First-principles data

bare W(110), reaction Hf(OtBu)4 → Hf(OtBu)3* + OtBu* (Hf(OtBu)4 = tetrakis(tert-butoxo)hafnium) at a full inhibitor layer of bis(dimethylamino)dimethylsilane (bound by SiMe2(NMe2)2 → SiC4H12N* + C2H6N*; 1.3 per nm²), 1.48 nm² cell
functional: rev-vdW-DF2//r²SCAN+rVV10
remark: not checked against measurements; from a constrained structure, not a true saddle; the inhibitors move aside, over an unknown barrier
transition-state energy relative to the separated reactants: 2.72 eV
activation barrier from the adsorbed state: 3.48 eV
TS energy on the inhibited surface relative to that on the uninhibited surface, each at its best site: 4.95 eV

amorphous SiO2 with 4.1 OH per nm², reaction [C2F3O2]* + Ru(tmm)(CO)3 → [C2F3O2]Ru(tmm)(CO)2* + CO (Ru(tmm)(CO)3 = tricarbonyl(trimethylenemethane)ruthenium) at a full inhibitor layer of CF3COOH (bound by CF3COOH + OH* → C2O2F3* + H2O; 3.4 per nm²), 1.45 nm² cell
functional: HSE06-D3(BJ)//r²SCAN+rVV10
remark: not checked against measurements; an unconfirmed saddle; one patch of a glass that a learned potential made; the slab has a lower form
transition-state energy relative to the separated reactants: 1.40 eV
activation barrier from the adsorbed state: 1.92 eV

bare (0001) face of ruthenium, reaction [C2H3O2]* + Ta(NMe2)5 → NMe2* + [C2H3O2]Ta(NMe2)4* (Ta(NMe2)5 = pentakis(dimethylamido)tantalum) at a full inhibitor layer of acetic acid (bound by AcOH → C2H3O2* + ½ H2; 7.6 per nm²), 1.57 nm² periodic slab model
functional: rev-vdW-DF2//r²SCAN+rVV10
remark: not checked against measurements; a surface atom is drawn up, over an unknown barrier; from a constrained structure, not a true saddle
transition-state energy relative to the separated reactants: 6.93 eV
activation barrier from the adsorbed state: 7.47 eV

amorphous HfO₂ surface with an OH density of 6.7 nm⁻², reaction O-H* + Hf(MeCp)2Me(OMe) → O-Hf(MeCp)2(OMe)* + CH4 (Hf(MeCp)2Me(OMe) = methoxo(methyl)bis(methylcyclopentadienyl)hafnium) at a full inhibitor layer of butanethiol (bound by BuSH + OH* → C4H9S* + H2O; 3.3 per nm²), less one molecule per cell,, 1.19 nm² periodic slab model
functional: r²SCAN+rVV10
remark: not checked against measurements; one patch of a glass that a learned potential made
transition-state energy relative to the separated reactants: -0.38 eV
activation barrier from the adsorbed state: 0.53 eV
TS energy on the inhibited surface relative to that on the uninhibited surface, each at its best site: 0.25 eV
adsorbed-product state energy with respect to the isolated reactants: -2.51 eV
energy of the separated products relative to the separated reactants: -2.41 eV

a-Si₃N₄ with 4.3 NH₂/nm² and 4.3 NH/nm², reaction [C2H4S2]H* + HfCl4 → [C2H4S2]HfCl3* + HCl at a full inhibitor layer of 1,2-ethanedithiol (bound by ethanedithiol + NH2* → C2H5S2* + NH3; 3.4 per nm²), 1.16 nm² periodic slab model
functional: HSE06-D3(BJ)//r²SCAN+rVV10
remark: not checked against measurements; its edge-sharing tetrahedra may be unusually reactive; one patch of a glass that a learned potential made; the reference layer relaxed to a lower form; the slab has a lower form
transition-state energy relative to the separated reactants: -0.26 eV
activation barrier from the adsorbed state: 1.07 eV
adsorbed-product state energy with respect to the isolated reactants: -0.32 eV
energy of the separated products relative to the separated reactants: -0.10 eV

amorphous Al₂O₃ surface with an OH density of 7.2 nm⁻², reaction Mo(C6H6)2 → Mo(C6H6)* + C6H6 at a full inhibitor layer of (dimethylamino)trimethylsilane (bound by SiMe3(NMe2) + H* → SiC3H9* + C2H7N; 2.7 per nm²), less one molecule per cell,, 1.11 nm² periodic slab model
functional: r²SCAN+rVV10
remark: not checked against measurements; a structure isn't fully relaxed; from a constrained structure, not a true saddle; one patch of a glass that a learned potential made; the slab has a lower form; the true top may be higher
transition-state energy relative to the separated reactants: 0.44 eV
TS energy on the inhibited surface relative to that on the uninhibited surface, each at its best site: -0.47 eV